First-principles data

We ran rev-vdW-DF2 on the band of the bend of CH bonded to two C and Ru (the 5th highest in wavenumber of 6 such; one mode per cell) at the reacting site before the step C5H5* → C5H4* + H* (earlier: Cp is adsorbed alone) on Ru(0001) (clean) (1.0 nm² surface cell) (remark: not checked against measurements) and found that its IIR per cell (E ⊥ surface) is 0.0 km/mol.
When a defect pair of an As vacancy defect and a H interstitial defect in cubic AlAs (charge -1, Cs symmetry, local vibrational mode: the 2nd highest of 5, a bend or wag of H across its bonds to Al and Al) is calculated with RPBE at r2SCAN's lattice, the harmonic wavenumber for a supercell of 64 lattice sites with single-k-point sampling is 446 1/cm.
When antipolar orthorhombic (Pbca) ZrO2 with Sr on 3.12% of the cation sites and W on 3.12% of the cation sites (stress-free, one quasi-random Zr30SrWO64 cell) is calculated with HSE06 on r2SCAN+rVV10 geometries (remark: not checked against measurements), the HOMO offset relative to the polar orthorhombic Pca2_1 phase, with levels aligned at the anions is -0.03 eV and the conduction-band-minimum shift from the polar Pca21 phase's value, anion-aligned is -0.06 eV.
When non-polar orthorhombic (Pbcn) HfO2 with Sc on 6.25% of the cation sites and W on 3.12% of the cation sites (stress-free, one quasi-random Hf29Sc2WO64 cell) is calculated with DFT-LDA (remark: not checked against measurements), the shortest lattice parameter of the pseudocubic cell is 4.867 Å, the intermediate pseudo-cubic cell parameter is 5.144 Å and the longest pseudocubic axis is 5.645 Å.
We ran r2SCAN+rVV10 on monoclinic P21/c ZrO2 co-doped with Sc (6.25%) and W (3.12%) on the cation sublattice (zero external stress, random alloy modelled by one Zr29Sc2WO64 SQS) and found that its effective CN of O is 3.4 and its average first-shell bond length of O is 2.132 Å.
When a defect pair of a Be-for-Ga substitution and a Cl-for-O substitution in β-Ga2O3 (charge +2, at a 4-fold site of Ga and a 3-fold site of O, C1 symmetry, local vibrational mode: the 2nd highest of 2) is calculated with r2SCAN meta-GGA (remark: its lab check passed, but had no case like this; the ground state's spin is unsure; may lie within the host's longitudinal optical band), the wave number within the harmonic approximation is 841 1/cm.
When a Ge dangling bond (backed by two Ge and one Si) with added OH near the interface of SiO2 on relaxed Si0.25Ge0.75(001) (0.5 Å into the Si0.25Ge0.75 from interface 2) is calculated with HSE06 hybrid DFT (remark: one site in one model; the site was built around H, so may be tight; a lower structure may be missing; not checked against measurements), the OH-radical binding energy (bound if >0), q = 0 before and after binding is 3.73 eV, the binding energy (positive if bound) relative to a free OH radical, Fermi level at the VBM of Si0.25Ge0.75 is 3.73 eV, the binding energy (positive if bound) relative to a free OH radical, Fermi level at mid-gap of Si0.25Ge0.75 is 3.33 eV and the binding energy of OH (positive for bound) referenced to the free OH radical, EF at the conduction-band minimum of Si0.25Ge0.75 is 2.92 eV.
When a C atom (in a molecule with no bond to the surface; bonded to 3 H and C) of intact adsorbed EtOH on amorphous Si3N4 (NH2: 4.3 nm⁻², NH: 4.3 nm⁻²) (surface coverage 0.86 nm⁻²) is calculated with r2SCAN on r2SCAN+rVV10 geometries (remark: one small patch, and a learned potential made the glass; the surface is metastable, as it has a lower form), the ground-state partial charge on C from Bader analysis is 0.02 e, the final-state Bader charge of C, including the core-hole charge is -1.10 e and the increase in the adsorbate's Bader electron population with the core hole (an overestimate of the charge transfer) is 0.07.
When a Pb-for-Si substitution in low quartz (SiO2) (charge -1, spin 1/2, about C1 symmetry, nucleus: Pb with 4 O at 2.10 to 2.18 Å, part of the defect and with the most spin) is calculated with PBEsol on HSE06 geometries, the integrated spin magnetization in the atom's Voronoi volume is 0.301 electrons.
We ran r2SCAN meta-GGA on Pd at the coincidence-site interface formed by Cu(111) and wurtzite-type AlN(0001) with Al termination (1 solute per 0.72 nm², 13:9 surface unit cell match, twist angle 13.9°, AlN strain -2.2% and -2.2%) (remark: this method missed its lab check; an idealized interface, with no sites tried inside the AlN; the conductor would break within itself first; includes a transfer of charge that parted faces wouldn't have) and found that its change in ideal work of separation per segregant atom, Rice-Wang thermodynamic model, segregant on the AlN fracture surface (negative if embrittling) is -0.56 eV and its ΔW_sep (solute on the AlN fracture surface) is -0.12 J/m^2.
When C diffusion along the coincidence interface of Ru(0001) with two sheets of graphene (lattice-matched at 13:16 surface cells with a 13.9° twist, mismatch strain of -1% and -1% taken up by graphene) is calculated with RPBE+D4 (remark: the same calculation in r2SCAN missed its lab check; an idealized interface; its electronic state is unsure; its dispersion energy is unsure), the E(substitutional C) − E(most stable C state there) is 0.86 eV and the energy of the C interstitial relative to the lowest-energy C configuration there is 0.00 eV.
When Ir(C2H4)2(acac) on Ir(111) with 23.0 B atoms nm⁻² preadsorbed (1.61 nm² cell, acac: acetylacetonate) is calculated with RPBE//rev-vdW-DF2 (remark: the same calculation in rev-vdW-DF2 missed its lab check on clean surfaces; the layer has a lower arrangement that the search missed; the search may have missed a lower arrangement of the layer), the adsorbate binding energy (negative = attractive) is -0.49 eV.
We ran r2SCAN+rVV10 on the oxygen vacancy (V_O) close to the interface of indium-terminated InAs(001) with Al2O3 (0.4 Å into the amorphous Al2O3 from interface 1, the upper cation-terminated (001) face of InAs against Al2O3, total charge 0, reaction: the O vacancy + H2 → 2 H on its cations) (remark: one path at one site in one model; the H2 is bound to the site; an end point may not be fully relaxed; may include a change elsewhere in the stack; not checked against measurements) and found that its relative energy of the transition state (zero: separated neutral site and H2 gas molecule) is 0.41 eV and its relative energy of the final state (zero: separated neutral site and H2 gas molecule) is -0.49 eV.
When a rearranged OH-bearing amorphous Al2O3 surface at an adsorbed HF coverage of 1.8 nm⁻² (1.11 nm² supercell) is calculated with HSE06//r2SCAN+rVV10 (remark: a rebuilt layer, which a real surface needn't reach; one patch of a glass that a learned potential made), the valence band maximum of the slab's upper half relative to vacuum is -7.56 eV and the LUMO energy of the top half of the slab with respect to the vacuum level is -1.79 eV.
We ran PW6B95-D3(BJ)//ωB97X-D3(BJ) on the gas-phase ligand exchange Cu(hfac)(cod) + BH3 → CuH(cod) + BH2OC(CF3)(CHC(CF3)(O)) (cod: 1,5-cyclooctadiene, hfac: hexafluoroacetylacetonate) (remark: not checked against measurements) and found that its 298 K enthalpy of the transition structure for elementary step 2 of 2 on the singlet PES relative to infinitely separated reactants is 72.6 kJ/mol.
We ran r2SCAN meta-GGA on a Sb-for-W substitution in WN (Pm-3m) (remark: not checked against measurements) and found that its dissolution energy of Sb with elemental bulk Sb and W as reference states is 5.16 eV.
We ran HSE06 on r2SCAN geometries on a Ga atom (bonded to 5 O; 3.15 Å from the defect) at interstitial H (charge -1; as a hydroxyl; nearest metals Zn at 2.4 Å, In at 2.5 Å, Zn at 2.6 Å, Zn at 3.0 Å and In at 3.0 Å) in amorphous multicomponent oxide with In, Ga and Zn cations in a mole ratio of 2:1:2 (remark: such values missed their lab check; a learned potential made the glass; it may ionize in a larger cell; metals trap two of the electrons, and in HSE06 such forms are almost never as stable as charge +1; includes a lasting rearrangement of the glass) and found that its ⁷¹Ga quadrupolar coupling constant C_Q is -10.4 MHz.
When an O atom (bonded to 1 In and 2 Ga at 1.83 to 2.05 Å) in amorphous In-Ga-O with In:Ga = 1:1 (undefected host, quenched structure no. 8) is calculated with LAK on r2SCAN geometries (remark: such values missed their lab check; a learned potential made the glass), the ¹⁷O quadrupolar coupling constant C_Q is 4.14 MHz.
When the transition state of the gas-phase protolysis Nb((CH3)3CN)(N(CH3)2)3 + (CH3)3CNH2 → Nb((CH3)3CNH)((CH3)3CN)(N(CH3)2)2 + HN(CH3)2 (on the S = 0 spin surface) is calculated with ωB97X-D3(BJ), the length of the forming H–N bond is 1.29 Å and the Mayer bond index for the forming H-N bond is 0.44.
We ran r2SCAN+rVV10 on Fe_5 on bare Si(100)-p(2×2) featuring buckled surface dimers, no passivation (lowest-energy 3D or upright configuration) (remark: an atom lies within the surface) and found that its shortest Fe-Fe distance in the cluster is 2.37 Å, its shortest adsorbate–Si(surface) distance is 2.21 Å, its Σq_Bader over the cluster atoms is 0.39 e, its μ_spin(cluster), Hirshfeld is 14.9 μ_B and its adhesion energy of the cluster to the support, without cluster relaxation energy (positive = attractive) is 9.84 eV.
When a C atom (bonded to 2 O, and to Al of the surface) of intact adsorbed CO2 on Al(111) (clean surface) (surface coverage 0.91 nm⁻²) is calculated with RPBE ΔSCF on r2SCAN+rVV10 geometries (remark: not checked against measurements; at best metastable, as a reacted form is lower), the EB(C 1s) + Φ(adsorbate-free surface) − EB(C 1s of C bonded to 2 O in gas-phase CO2) is -7.36 eV.
We ran optB88-vdW on rev-vdW-DF2 geometries on an ordered monolayer of the thiol C8H18S (R-SH → RS* + ½ H2, R = octyl) on unmodified niobium (110) (coverage 4.34 molecules nm⁻², 1 per surface cell) (remark: this kind of calculation missed its lab check; such changes were mostly too negative; noisy by about 0.05 eV) and found that its overlayer-induced change in work function ΔW is -2.10 eV.
We ran harmonic transition-state theory on r2SCAN+rVV10//rev-vdW-DF2 on the reaction Rh(EtCp)(cod)* → Rh(cyclo[C(CHCH3)CHCHCHCH])(cod)* + H* on Rh(211) (cod: 1,5-cyclooctadiene) (remark: the same calculation in rev-vdW-DF2 missed its lab check on barriers; an adsorbate's ring lies on the surface, and has nearly left its metal; the slab's lower magnetic state isn't used) and found that its log10 k_fwd (s⁻¹) at 200 °C is 9.0, its log10 k_fwd (s⁻¹) at 300 °C is 9.6 and its log10 k_fwd (s⁻¹) at 400 °C is 10.1.
When the aqueous conversion of [Cu(C6H5O3)(H2O)4]⁺ (octahedral, doublet, ligand bound by 1 carbonyl O and 1 phenolic O) to [Cu(C6H5O3)(H2O)2]⁺ (square planar, doublet, ligand bound by 1 carbonyl O and 1 phenolic O) (balanced by liquid water; ligand, in any protonation state: maltolate) is calculated with PBE0-D3(BJ)/SMD//B3LYP-D4 with no outer waters (remark: not checked against measurements), the standard Gibbs free energy change at 25 °C is -3.2 kJ/mol.
We ran rev-vdW-DF2//r2SCAN+rVV10 on the reaction H2O(g) → OH* + H* (dissociative adsorption; OH goes to the In atom and H to the As atom) at two bonded surface atoms (bare In and bare As) on clean InAs (110) (1.57 nm² supercell) (remark: r2SCAN+rVV10 missed its lab check on barriers) and found that its activation energy from the adsorbed state is 1.48 eV, its transition-state energy relative to the separated reactants is 0.76 eV and its energy barrier of the reverse step is 0.46 eV.
We ran r2SCAN meta-GGA on the (111) surface of NbC (Fm-3m) (15.5 Å slab, with a stepped cut in a cell of 6.34 × 6.34 Å at 60°, on one of the slab's two faces, for the C atom 2.34 Å below the outermost atom) (remark: r2SCAN probably overstates the clean faces' magnetism; may depend on the slab's thickness) and found that its Bader charge is -1.79 e and its minimum C-Nb distance is 2.119 Å.
When K on Mg's site in Mg3CdTe4 (P-43m) (an ordered alloy) is calculated with r2SCAN+rVV10 (remark: this charge state isn't settled), the shortest K–Te separation, defect charge 0 is 3.18 Å and the magnitude of the K displacement from its lattice site for defect charge 0 is 0.50 Å.
When Cd on Al's site in GaAl3P4 (P-43m) (an ordered alloy) is calculated with HSE06 hybrid DFT (remark: not converged with the cell's size; not checked against measurements), the ZPL position for electron capture by a center of charge 0 is 2.10 eV, the reorganization energy for electron capture by the q = 0 defect is 0.23 eV, the mean phonon energy ħω for electron capture at q = 0 is 35 meV, the lower bound on the electron–phonon coupling strength (Huang–Rhys S) for electron capture at defect charge 0 is 6.5, the classical energy barrier to non-radiative electron capture by the defect in charge state 0 is 3.88 eV and the free-to-bound emission peak (radiative electron capture, initial q = 0) is 1.87 eV.
When a free-standing (101) slab of tetragonal (P42/nmc) ZrO2 with 6 cation layers (1 niobium in place of zirconium with 1 nitrogen in place of oxygen per 45 Å² cell, second cation layer, clean, Miller indices from a 3.6×3.6×5.2 Å cell) is calculated with r2SCAN+rVV10 (remark: not checked against measurements), the mean bond-vector displacement upon doping in cation plane 1 from the face nearest the dopants is 0.27 Å, the mean bond-vector displacement upon doping in cation plane 2 from the face nearest the dopants is 0.16 Å, the mean bond-vector displacement upon doping in cation plane 3 from the face nearest the dopants is 0.09 Å, the mean bond-vector displacement upon doping in cation plane 4 from the face nearest the dopants is 0.04 Å, the mean bond-vector displacement upon doping in cation plane 5 from the face nearest the dopants is 0.02 Å and the mean bond-vector displacement upon doping in cation plane 6 from the face nearest the dopants is 0.05 Å.
When a B atom (bonded to 3 F, and to F of the surface) of intact adsorbed BF3 on F-terminated m-HfO2(-111) (18.3 F nm⁻²) (surface coverage 0.76 nm⁻²) is calculated with r2SCAN ΔSCF on r2SCAN+rVV10 geometries (remark: its lab check passed, but had no case like this; the surface is metastable, as it has a lower form; a bond of the surface opens), the EB(B 1s) (adsorbate-free surface E_vac = 0, calibrated to one experimental line) is 201.57 eV.
When Ce-doped anatase TiO2 (I41/amd) with 1.56% of the Ti sites substituted (4.6×10²⁰ cm⁻³) (periodic charge-neutral doping, pristine r2SCAN lattice constants, SOC not included) is calculated with LAK on r2SCAN geometries (remark: not checked against measurements), the number of free carriers each dopant contributes to the host bands is 0.00.
When Te-doped Si3Ge (P-4m2, 3.12% of Ge sites substituted, 3.8×10²⁰ cm⁻³) (ordered alloy, periodically repeated neutral dopants, lattice constants fixed at the undoped r2SCAN values, no SOC) is calculated with LAK on r2SCAN geometries (remark: not checked against measurements; the sampled k-points may miss some valleys), the EF relative to the CB edge (undoped host, equal number of excess electrons, jellium countercharge) is 0.360 eV.